Q: What does MACE-MPA-0 (machine-learned potential) give for Hf2LaRbO6 [P4/mmm, #123] (remark: without LO-TO splitting)?
A: The top zone-centre optical mode is 769 1/cm.

Q: What does DFT-PBE give for Fe9SrGe4 [I4/mcm, #140]?
A: The E_form is -0.13 eV per atom.

Q: What does DFT-r2SCAN give for Al2BiLaO6 [I-42m, #121]?
A: The effective mass of electrons is 0.31 m_0.

Q: What does PBE+U give for Ni4Li3SbO8 [C2/m, #12]?
A: The mean atomic volume is 9.6 Å^3/atom.